Simulation summary

| crystal | case | functional | remark | activation energy barrier (E_a) [eV] | E_b,rev referenced to the adsorbed products [eV] | effective energy barrier including the desorption step (largest climb from any state to any later state) [eV] |
|---|---|---|---|---|---|---|
| OH-covered a-SiO2 with 4.1 OH nm⁻² | reaction O-H* + O-Zr(NEtMe)3* → (O)2Zr(NEtMe)2* + HNEtMe (later ligand exchange; following O-H* + Zr(NEtMe)4 → O-Zr(NEtMe)3* + HNEtMe; the grafted Zr is bonded to one O of the surface), 1.45 nm² simulation cell | r2SCAN+rVV10 | this method missed its lab check on barriers; may be largely strain; one patch of a glass that a learned potential made | 0.20 | 0.95 | 0.72 |